We ran GW (G0W0 from r²SCAN) on MgZnO2 (R-3m) and found that its theoretical band gap is 5.4 eV. In the lab, Mg0.5Zn0.5O (alloy) shows a band gap of 4.5 eV (film).